Simulation summary

LaCrH6 (space group R-3m) by optB86b-vdW (remark: not the ground state) → energy of formation -0.2 eV/atom
LaCoSb (space group I41md), on the lattice of LaCoAs by HISS → theoretical band gap 0.0 eV
MnRu2Zn (space group Fm-3m) by MACE-MPA-0 (machine-learned potential) (remark: not the ground state) → bulk modulus 211 GPa
Sc2FeZn4Ge2 (space group I4/mmm), (110)-layered antiferromagnetic order by PBEsol → volume 16 Å³/atom
TiAlN2 (space group Pmma) by HSE06 → density of states within about 0.4 eV of the Fermi level 0.262 states/eV per atom
LaMnSiN (space group P4/nmm), under uniaxial strain of -3.6% in the [001] direction, other dimensions fixed by HSE06 → theoretical band gap 0.0 eV
Ba3ZrTi2O9 (space group Amm2), P = 12 GPa by DD-RSH-CAM → theoretical smallest direct gap 4.758 eV
VTiTaGe3 (space group Imm2) by r2SCAN → volume 17 Å³/atom